Within r2SCAN+rVV10, Hg3As4O8 (P21/c) is found to have a formation energy of -0.97 eV per atom. Within r2SCAN+rVV10, CuSbTe (C2/m) is found to have a density of 6.21 g/cm³, an energy above competing phases of 100 meV/atom, a cohesive energy of 3.12 eV/atom and a states at Fermi level of 0.093 per eV per atom. GeWO5 (P-1) was studied in r2SCANh, where its volume equals 10.4 Å³ per atom. Within r2SCAN+rVV10, Sr3La2Ge2S4 (R-3m) is found to have a shear modulus of 34 GPa and a Young's modulus of 86 GPa.